At the r²SCAN (Freysoldt) level, threefold-coordinated oxygen vacancy adjacent to Al in polar HfO2 at Δμ(O) = −2 eV shows a first-electron thermal trap depth below the CBM of 1.50 eV, a lattice relaxation energy for the first electron of 1.08 eV, a defect correlation energy U of 0.266 eV and a binding energy of 1.17 eV.